Crystal; Symmetry; Theory; Remark; Result
AgBa4Ca; P4/mmm, tetragonal; r²SCAN+SOC; doubtful: it includes the strain energy of another functional's geometry; energy of formation -0.06 eV per atom
GaAlP2; R-3m; r²SCAN; -; "lattice constant a 3.852 Å; lattice constant c 38.79 Å"